Computed values

crystal  system  theory  Se-C distance (center to ligand) [Å]  C-Se-C angle [degrees]
gaseous Se(tBu)2⁺  doublet, cation of: bis(tert-butyl)selenium  ωB97X-D3(BJ)  1.976  113